Formula & Space group & System & Functional & Remark & ω$_{max}$(Γ) [cm-1] \\
\hline
Hf$_2$ZrSe$_6$ & P$\bar{3}$1m, No. 162 & under an applied pressure of 1.5 GPa & PET-MAD-S 1.6+D3(BJ) (machine-learned potential) & without LO-TO splitting & 241 \\